Calculated properties

| Compound | Space group | Case | Method | Work function φ [eV] |
|---|---|---|---|---|
| Sr2Ag2Ge | C2/c | (010) surface, 6.0 Å film | SOGGA | 2.77 |